DFT results

beta-Si3N4, Si self-interstitial, charge -1, spin 1/2, about Cs symmetry, nucleus: N with 3 Si at 1.70 to 1.83 Å, 2.85 Å from the atom with the most spin, mean of 2 alike by r2SCAN on HSE06 geometries (remark: in a test radical the isotropic part was over 25% off the all-electron value) -> isotropic ¹⁴N hyperfine coupling a 7.03 MHz, axial ¹⁴N hyperfine coupling b (A∥ = a + 2b) 2.46 MHz